Calculated properties

AlGa₃P₄ (P4̄3m, #215), Na atom occupying a Ga lattice site (Na_Ga), chemically ordered alloy
functional: r2SCAN
distance between Na and its nearest neighbor P in the 0 charge state: 2.63 Å
off-center distance of the Na dopant, charge state 0: 0.26 Å
distance between Na and its nearest neighbor P in the -1 charge state: 2.59 Å
off-center distance of the Na dopant, charge state -1: 0.23 Å
distance between Na and its nearest neighbor P in the -2 charge state: 2.57 Å
off-center distance of the Na dopant, charge state -2: 0.02 Å

Er-substituted polar orthorhombic ZrO₂ with Er on 6.25% of cation sites and 1.56% of the O sites vacant to compensate it, 0% biaxial strain relative to the polar phase's (111) plane, lowest-energy orientation for this phase, one Zr₃₀Er₂O₆₃ SQS cell
functional: PBEsol
remark: not checked against measurements
total energy difference with respect to the Pca2_1 ferroelectric film: 0.0 meV per formula unit

wurtzite gallium nitride, antisite N on the Ga sublattice (N_Ga), charge -2, spin 1, about C1 symmetry, nucleus: Ga with 4 N at 1.84 to 2.01 Å, 2.79 Å from the atom with the most spin
functional: HSE06
remark: the state is in doubt; the ground state is unsure; the isotropic part lacks core polarization
gallium-69 contact hyperfine constant: -11.4 MHz
⁶⁹Ga anisotropic hyperfine parameter b (A∥ = a + 2b): 0.69 MHz

zinc-blende ZnSe (F-43m), Cl on Se's site next to Li on Zn's site, charge 0, C3v symmetry, local vibrational mode: the highest of 2, 2-fold degenerate
functional: RPBE at r2SCAN's lattice
harmonic mode frequency ω (64-site supercell, Brillouin zone sampled at one point): 379 cm^-1

SiO₂(101) (α-cristobalite, 4.9 single silanols/nm²), reaction O-H* + GeF4 → O-GeF3* + HF (first ligand exchange), simulation cell of area 1.63 nm²
functional: HSE06-D3(BJ)//r2SCAN+rVV10
remark: not checked against measurements
reactant adsorption energy (negative if bound): -0.53 eV
reaction energy after byproduct desorption, relative to the separated reactants: -0.23 eV

diamond-cubic germanium, Sn at a substitutional site next to Li at an interstitial site (Sn_Ge–Liᵢ), at the measured lattice, charge +1, atom: Ge with 3 Ge at 2.43 to 2.47 Å, 1 Li at 2.56 Å and 1 Sn at 2.63 Å, 2.6 Å from the defect
functional: r2SCAN
ground-state partial charge on germanium from Bader analysis: -0.23 e
change in Ge Bader charge relative to the perfect crystal: -0.23 e

amorphous 1:2:1 indium-gallium-zinc oxide, H on metal at an O vacancy holding two H (charge +2)
functional: LAK on r2SCAN geometries
remark: such values missed their lab check, which had only other elements; a learned potential made the glass; some sites include a lasting rearrangement of the glass
²H C_Q magnitude (mean of 8 sites): 0.062 MHz
unsigned quadrupolar coupling C_Q of the ²H nucleus, lowest value among 8 sites: 0.035 MHz
highest absolute value of C_Q(²H) across 8 sites: 0.082 MHz
1σ spread in the magnitude of C_Q(²H) across 8 sites: 0.017 MHz

amorphous Si4O5N2, reaction Si-N + H2 → Si-H + H-N of one molecule with one Si-N bond, at one 1.8 Å bond picked for a low transition state, with the attacked Si bonded to 3 N and 1 O, and the leaving N to 3 Si at angles of 88° and 129° to the bond, with the molecule beside it, before it reacts
functional: r2SCAN+rVV10
remark: a learned potential made the glass
Si–N distance (attacked atom to leaving atom): 1.80 Å
Si–H distance (attacked atom to the molecule's attacking atom): 4.94 Å
d(H_attacking–H_transferred): 0.75 Å
distance d(N–H) between the leaving and transferred atoms: 4.16 Å

sapphire (alumina), Ca atom occupying an Al lattice site next to an Y atom occupying an Al lattice site (Ca_Al–Y_Al), charge 0, spin 1/2, about C1 symmetry, nucleus: Al with 6 O at 1.84 to 1.98 Å, 1.98 Å from the atom with the most spin
functional: HSE06
remark: the isotropic part lacks core polarization
isotropic ²⁷Al HFCC: -12.9 MHz
axial part b of the aluminum-27 hyperfine interaction (A∥ = A_iso + 2b): 1.75 MHz

MgCl2(10-14), ligand transfer Cl* + Sn(acac)2 → acac* + SnCl(acac), which hands acac to a top Mg atom (originally bonded to 5 Cl), 1.56 nm² cell
functional: ωB97M-V//r2SCAN+rVV10
remark: r2SCAN+rVV10 missed its lab check on barriers; a lower path may exist; a more strongly bound state lies off this path
overall barrier including desorption (largest rise from any state to a later one): 1.18 eV

interstitial H near the interface of amorphous HfO2 on monolayer MoS2, 0.4 Å into the monolayer MoS2 from interface 2, bonded to 1 O at charge +1, bonded to 1 S at charge -1
functional: TASK
remark: one site in one model; a metastable level in HSE06; the same calculation in HSE06 missed its lab check
defect level (0/-1) above the valence band edge of monolayer MoS₂: 1.69 eV

Ti/ML-WS₂ (single adatom) at 3% biaxial tension
functional: transition-state theory on PBEsol with r2SCAN+rVV10's prefactor
remark: the same calculation in r2SCAN+rVV10 missed its lab check on barriers; a closer site of lower spin may have been missed
per-path rate constant for hopping in the lowest-barrier direction at 25 °C: 93 s⁻¹
per-path rate constant for hopping in the lowest-barrier direction at 100 °C: 14000 s⁻¹
per-path rate constant for hopping in the lowest-barrier direction at 250 °C: 4e+06 s⁻¹
per-path rate constant for hopping in the lowest-barrier direction at 400 °C: 9.4e+07 s⁻¹

Ni(CH₂CHCH₂)₂(ad) → Ni(CH₂CHCH₂)(CH₂CHCH)(ad) + H(ad) on Ni/Si-terminated NiSi(111) precovered with 2.6 × 10¹⁴ Si atoms/cm², A = 1.16 nm²
functional: r2SCAN+rVV10//rev-vdW-DF2
remark: the same calculation in rev-vdW-DF2 missed its lab check on clean surfaces' barriers; the barrier may be too low, as DFT didn't follow the whole path
activation energy from the adsorbed reactant: 1.38 eV
ETS − E(gas-phase reactant): -0.60 eV

thermal ALD of Ni2Al3 on Al-terminated Ni2Al3(10-11) from Ni(Me-amd)2, then Al(CH3)2Cl, then H2, doses: 10 Pa for 2 s then 100 Pa for 10 s then 100 Pa for 10 s, with 5 s purges, Me-amd: N,N'-dimethylacetamidinate
functional: a mean-field microkinetic model on optB88-vdW//rev-vdW-DF2 (worse than guessing on published processes)
remark: this model missed its lab check; growth from the precursor alone may be false; the precursor already loosens a ligand as it lands; the model has no sink for the precursor's carbon, so any that stays limits growth; saturation is unsure, as dense layers rebuild the surface; growth, off the film's composition, with solid AlN favoured; the co-reactant alone keeps depositing its own metal
net areal density of Al atoms added per cycle at 400 °C: 19 atoms/nm²
net areal density of Ni atoms added per cycle at 400 °C: 3.2 atoms/nm²

4H-silicon carbide, Cl atom occupying a C lattice site next to F at an interstitial site (Cl_C–Fᵢ), 4H polytype, charge +1, spin 1/2, on the hexagonal site of C, about C1 symmetry, nucleus: Si with 3 C at 1.83 to 1.84 Å, 1 Cl at 2.55 Å and 1 Si at 2.63 Å, with the most spin
functional: DD-PBE0 on HSE06 geometries
remark: the isotropic part lacks core polarization
²⁹Si Fermi contact term: -90.8 MHz
A_dip(²⁹Si) (A∥ = A_iso + 2A_dip): -43.1 MHz

gas-phase dissociation Zr(NHtBu)(OMe)3 → Zr(OMe)3 + NHtBu
functional: ωB97M-V//ωB97X-D3(BJ)
remark: not checked against measurements
ΔE_diss(0 K): 4.01 eV